RPBE//rev-vdW-DF2 predicts that adsorbed H atom on O-precovered Ir(111), O precoverage 5.0 × 10¹⁴ cm⁻² (1.61 nm² cell) (remark: the same calculation in rev-vdW-DF2 missed its lab check on clean surfaces; the clean surface's cell may differ in width) has a change in adsorption energy relative to the clean surface (positive = weaker binding) of 0.13 eV.

RPBE//rev-vdW-DF2 predicts that O-precovered Mo(110) (8.0 O per nm²) with adsorbed MoOI3 (1.12 nm² cell) (remark: the same calculation in rev-vdW-DF2 missed its lab check on clean surfaces; the layer rearranges into a higher form than its reference, and a lower one may exist; an adsorbed state may be short-lived) has a change in adsorption energy relative to the clean surface (positive = weaker binding) of 2.64 eV.

rev-vdW-DF2 gives Co(CH2CHCH2)(CO)3_ad on the mixed Co–Si termination of CoSi(100) already covered by Si adatoms at an areal density of 14.1 nm⁻² (1.56 nm² cell) (remark: this method missed its lab check on clean surfaces; an adsorbed state may be short-lived; it binds differently on the clean surface) a change in adsorption energy relative to the clean surface (positive = weaker binding) of 1.42 eV.

rev-vdW-DF2 predicts that Co(EtCp) adsorbed on Si-terminated CoSi2(111) precovered with 16.1 Si per nm² (1.49 nm² cell) (remark: this method missed its lab check on clean surfaces; the clean surface's cell may differ in width) has a change in adsorption energy relative to the clean surface (positive = weaker binding) of 0.36 eV.

optB88-vdW//rev-vdW-DF2 gives Rh(CH2CHCH2)3 adsorbed on Rh(111) already carrying 3.2 CH2CHCH2 adsorbates per square nanometre (1.57 nm² cell) (remark: the same calculation in rev-vdW-DF2 missed its lab check on clean surfaces; it may split as it lands; it binds differently on the clean surface) a change in adsorption energy relative to the clean surface (positive = weaker binding) of 0.72 eV.

rev-vdW-DF2 gives SiH3Cl adsorbed on Si-terminated NiSi2(111) precovered with 2.6 dmap per nm² (1.54 nm² cell, dmap: 1-dimethylamino-2-propoxide) (remark: this method missed its lab check on clean surfaces; an adsorbed state may be short-lived; the clean surface's cell may differ in width) a change in adsorption energy relative to the clean surface (positive = weaker binding) of -0.22 eV.

rev-vdW-DF2 predicts that atomic H coadsorbed with acetylacetonate on Ru(0001) (acac preadsorbed at 1.9 per nm²) (1.59 nm² cell, acac: acetylacetonate) (remark: this method missed its lab check on clean surfaces; the clean surface's cell may differ in width) has a change in adsorption energy relative to the clean surface (positive = weaker binding) of 0.04 eV.

r2SCAN+rVV10//rev-vdW-DF2 predicts that Al(CH3)3 on Al-terminated RuAl(100) with 6.5 preadsorbed CH3 per nm² (1.07 nm² cell) (remark: the same calculation in rev-vdW-DF2 missed its lab check on clean surfaces; it binds differently on the clean surface) has a change in adsorption energy relative to the clean surface (positive = weaker binding) of 1.10 eV.

rev-vdW-DF2 predicts that AlH3(N(CH3)3) adsorbed on Al/Ni-terminated NiAl(110) precovered with 3.7 (Cp) per nm² (1.64 nm² cell) (remark: this method missed its lab check on clean surfaces; the clean surface's cell may differ in width) has a change in adsorption energy relative to the clean surface (positive = weaker binding) of 0.99 eV.

r2SCAN+rVV10//rev-vdW-DF2 predicts that SiH2Cl2/C54-TiSi2(111) (Si termination, N(CH3)2 precoverage 3.7 nm⁻²) (1.36 nm² cell) (remark: the same calculation in rev-vdW-DF2 missed its lab check on clean surfaces; an adsorbed state may be short-lived; it may split as it lands; it binds differently on the clean surface) has a change in adsorption energy relative to the clean surface (positive = weaker binding) of 0.11 eV.

optB88-vdW//rev-vdW-DF2 gives Ni(acac)2 adsorbed on Ni/Si-terminated NiSi(111) precovered with 1.3 acac per nm² (1.54 nm² cell, acac: acetylacetonate) (remark: the same calculation in rev-vdW-DF2 missed its lab check on clean surfaces; it binds differently on the clean surface) a change in adsorption energy relative to the clean surface (positive = weaker binding) of 0.52 eV.